Calculated properties

We ran rev-vdW-DF2 on an ordered monolayer of the sulfonic acid C4H10O3S (R-SO3H → RSO3* + H*, R = butyl, H* on a surface anion) on bare tetragonal SrTiO3(001), TiO2-ended (2.2 × 10¹⁴ molecules/cm², 2 per cell) and found that its number of gauche bonds in the tails is 0 per cell, its mean number of bonds to the surface is 2 per molecule and its mean bond length from the molecule's O to the surface's Ti is 2.07 Å.
When an ordered monolayer of the sulfonic acid C4H10O3S (R-SO3H → RSO3* + H*, R = butyl, H* on a surface anion) on uncovered (10-10) surface of hexagonal wurtzite-type ZnO (2.39 × 10¹⁴ molecules/cm², 2 per cell) is calculated with rev-vdW-DF2, the number of gauche bonds in the tails is 0 per cell, the mean number of bonds to the surface is 2 per molecule and the mean bond length from the molecule's O to the surface's Zn is 2.02 Å.
When an ordered monolayer of the amine C12H27N (R-NH2 → RNH2*, R = dodecyl) on unmodified iridium (111) (4.49 × 10¹⁴ molecules/cm², 2 per cell) is calculated with rev-vdW-DF2, the number of gauche bonds in the tails is 0 per cell, the mean number of bonds to the surface is 1 per molecule and the mean bond length from the molecule's N to the surface's Ir is 2.20 Å.
When an ordered monolayer of the thiol C11H24S (R-SH → RS* + ½ H2, R = undecyl) on unmodified rhodium (111) (4.02 × 10¹⁴ molecules/cm², 1 per cell) is calculated with rev-vdW-DF2, the number of gauche bonds in the tails is 0 per cell, the mean number of bonds to the surface is 3 per molecule and the mean bond length from the molecule's S to the surface's Rh is 2.50 Å.
We ran rev-vdW-DF2 on an ordered monolayer of the phosphonic acid C6H6F9O3P (R-PO(OH)2 → RPO3H* + ½ H2, R = 1H,1H,2H,2H-perfluorohexyl) on bare Cu(100) (3.16 molecules per nm², 1 per cell) and found that its number of gauche bonds in the tails is 0 per cell, its mean number of bonds to the surface is 4 per molecule and its mean bond length from the molecule's O to the surface's Cu is 2.17 Å.
We ran rev-vdW-DF2 on an ordered monolayer of the phosphonic acid C4H11O3P (R-PO(OH)2 → RPO3H* + H*, R = butyl, H* on a surface anion) on bare rutile TiO2(110) (2.61 × 10¹⁴ molecules/cm², 1 per cell) (remark: sensitive to the slab's thickness) and found that its number of gauche bonds in the tails is 0 per cell, its mean number of bonds to the surface is 2 per molecule and its mean bond length from the molecule's O to the surface's Ti is 2.04 Å.
We ran rev-vdW-DF2 on an ordered monolayer of the aminosilane C15H33NSi (O-H* + R-SiMe2(NMe2) → O-SiMe2R* + HNMe2, R = undec-10-enyl) on hydroxylated α-Al2O3(0001), with 15.3 bridging OH per nm² (2.04 molecules per nm², 2 per cell) and found that its number of gauche bonds in the tails is 1 per cell, its mean number of bonds to the surface is 1 per molecule and its mean bond length from the molecule's Si to the surface's O is 1.67 Å.
When an ordered monolayer of the phosphonic acid C18H39O3P (R-PO(OH)2 → RPO3H* + ½ H2, R = octadecyl) on unmodified platinum (111) (3.75 × 10¹⁴ molecules/cm², 1 per cell) is calculated with rev-vdW-DF2, the number of gauche bonds in the tails is 0 per cell, the mean number of bonds to the surface is 2 per molecule and the mean bond length from the molecule's O to the surface's Pt is 2.17 Å.
When an ordered monolayer of the sulfonic acid C12H26O3S (R-SO3H → RSO3* + ½ H2, R = dodecyl) on unmodified nickel (111) (4.81 × 10¹⁴ molecules/cm², 1 per cell) is calculated with rev-vdW-DF2, the number of gauche bonds in the tails is 0 per cell, the mean number of bonds to the surface is 2 per molecule and the mean bond length from the molecule's O to the surface's Ni is 1.96 Å.
We ran rev-vdW-DF2 on an ordered monolayer of the phosphonic acid C4H11O3P (R-PO(OH)2 → RPO3H* + ½ H2, R = butyl) on unmodified niobium (110) (4.34 × 10¹⁴ molecules/cm², 1 per cell) and found that its number of gauche bonds in the tails is 0 per cell, its mean number of bonds to the surface is 4 per molecule and its mean bond length from the molecule's O to the surface's Nb is 2.32 Å.
When an ordered monolayer of the phosphonic acid C12H27O3P (R-PO(OH)2 → RPO3H* + H*, R = dodecyl, H* on a surface anion) on bare rutile GeO2(110) (2.8 × 10¹⁴ molecules/cm², 1 per cell) is calculated with rev-vdW-DF2 (remark: sensitive to the slab's thickness), the number of gauche bonds in the tails is 0 per cell, the mean number of bonds to the surface is 2 per molecule and the mean bond length from the molecule's O to the surface's Ge is 1.98 Å.
When an ordered monolayer of the carboxylic acid C9H18O2 (R-COOH → RCOO* + H*, R = octyl, H* on a surface anion) on bare m-ZrO2(001) surface (3.73 × 10¹⁴ molecules/cm², 1 per cell) is calculated with rev-vdW-DF2 (remark: includes a rearrangement of the surface), the number of gauche bonds in the tails is 0 per cell, the mean number of bonds to the surface is 3 per molecule and the mean bond length from the molecule's O to the surface's Zr is 2.37 Å.
We ran rev-vdW-DF2 on an ordered monolayer of the carboxylic acid C11H5F17O2 (R-COOH → RCOO* + ½ H2, R = 1H,1H,2H,2H-perfluorodecyl) on bare ZrN(100) (3.82 molecules per nm², 2 per cell) and found that its number of gauche bonds in the tails is 2 per cell, its mean number of bonds to the surface is 2 per molecule and its mean bond length from the molecule's O to the surface's Zr is 2.22 Å.
We ran rev-vdW-DF2 on an ordered monolayer of the amine C4H11N (R-NH2 → RNH2*, R = butyl) on bare Ru(10-10) (4.36 molecules per nm², 1 per cell) and found that its number of gauche bonds in the tails is 0 per cell, its mean number of bonds to the surface is 1 per molecule and its bond length from the molecule's N to the surface's Ru is 2.20 Å.
We ran rev-vdW-DF2 on an ordered monolayer of the amine C8H19N (R-NH2 → RNH2*, R = octyl) on clean RuO2(110) surface (2.55 × 10¹⁴ molecules/cm², 1 per cell) (remark: r2SCAN+rVV10's magnetism here may be an artefact; without spin, though the layer may be magnetic) and found that its number of gauche bonds in the tails is 0 per cell, its mean number of bonds to the surface is 1 per molecule and its bond length from the molecule's N to the surface's Ru is 2.14 Å.
We ran rev-vdW-DF2 on an ordered monolayer of the thiol C8H18S (R-SH → RS* + ½ H2, R = octyl) on bare Al(111) (4.15 molecules per nm², 2 per cell) and found that its number of gauche bonds in the tails is 0 per cell, its mean number of bonds to the surface is 2 per molecule and its mean bond length from the molecule's S to the surface's Al is 2.46 Å.
When an ordered monolayer of the alcohol C8H18O (R-OH → RO* + H*, R = octyl, H* on a surface anion) on clean h-La2O3(0001) surface (2.99 × 10¹⁴ molecules/cm², 2 per cell) is calculated with rev-vdW-DF2 (remark: includes a rearrangement of the surface), the number of gauche bonds in the tails is 0 per cell, the mean number of bonds to the surface is 3 per molecule and the mean bond length from the molecule's O to the surface's La is 2.61 Å.
When an ordered monolayer of the carboxylic acid C12H25NO2 (R-COOH → RCOO* + H*, R = 11-aminoundecyl, H* on a surface anion) on bare m-HfO2(001) surface (3.79 × 10¹⁴ molecules/cm², 1 per cell) is calculated with rev-vdW-DF2 (remark: includes a rearrangement of the surface), the number of gauche bonds in the tails is 0 per cell, the mean number of bonds to the surface is 3 per molecule and the mean bond length from the molecule's O to the surface's Hf is 2.34 Å.
When an ordered monolayer of the thiol C12H26S (R-SH → RS* + ½ H2, R = dodecyl) on unmodified rhenium (0001) (4.36 × 10¹⁴ molecules/cm², 2 per cell) is calculated with rev-vdW-DF2, the number of gauche bonds in the tails is 0 per cell, the mean number of bonds to the surface is 2.5 per molecule and the mean bond length from the molecule's S to the surface's Re is 2.50 Å.
When an ordered monolayer of the carboxylic acid C13H23F3O2 (R-COOH → RCOO* + ½ H2, R = 12,12,12-trifluorododecyl) on clean RuAl(110) surface (3.99 × 10¹⁴ molecules/cm², 1 per cell) is calculated with rev-vdW-DF2 (remark: r2SCAN+rVV10's magnetism here may be an artefact), the number of gauche bonds in the tails is 0 per cell, the mean number of bonds to the surface is 2 per molecule and the mean bond length from the molecule's O to the surface's Ru is 2.12 Å.
We ran rev-vdW-DF2 on an ordered monolayer of the thiol C12H26S (R-SH → RS* + H*, R = dodecyl, H* on a surface anion) on adsorbate-free β-phase Ga2O3(010) (4.37 × 10¹⁴ molecules/cm², 3 per cell) (remark: includes a rearrangement of the surface) and found that its number of gauche bonds in the tails is 0 per cell, its mean number of bonds to the surface is 1.67 per molecule and its mean bond length from the molecule's S to the surface's Ga is 2.37 Å.
We ran rev-vdW-DF2 on an ordered monolayer of the sulfonic acid C4H10O3S (R-SO3H → RSO3* + ½ H2, R = butyl) on bare TiN(100) (3.74 molecules per nm², 1 per cell) and found that its number of gauche bonds in the tails is 0 per cell, its mean number of bonds to the surface is 2 per molecule and its mean bond length from the molecule's O to the surface's Ti is 2.08 Å.
We ran rev-vdW-DF2 on an ordered monolayer of the silanetriol C11H27NO3Si (O-H* + R-Si(OH)3 → O-Si(OH)2R* + H2O, R = 11-aminoundecyl) on OH-terminated α-quartz SiO2(0001) with 9.7 geminal OH groups per nm² (3.25 × 10¹⁴ molecules/cm², 2 per cell) (remark: the silanes aren't cross-linked) and found that its number of gauche bonds in the tails is 0 per cell, its mean number of bonds to the surface is 1 per molecule and its mean bond length from the molecule's Si to the surface's O is 1.69 Å.
We ran rev-vdW-DF2 on an ordered monolayer of the alcohol C8H18O (R-OH → RO* + H*, R = octyl, H* on a surface anion) on bare GaN(10-10) (3.04 molecules per nm², 1 per cell) and found that its number of gauche bonds in the tails is 0 per cell, its mean number of bonds to the surface is 1 per molecule and its bond length from the molecule's O to the surface's Ga is 1.84 Å.